DFT results

RbCsH2Br3Cl in C2
functional: PET-OMat-S (machine-learned potential)
bulk modulus: 9 GPa

HgCdMg2Se4 in P3m1
functional: HSE06
computed widest DOS gap near the Fermi level E_F: 1.417 eV
computed HOMO-LUMO gap: 1.417 eV